Computed values

## Ba-122 (Ba-122), (101) surface, film 3.7 angstroms in thickness
MACE-MPA-0 (machine-learned potential) results
surface energy γ: 0.95 J/m²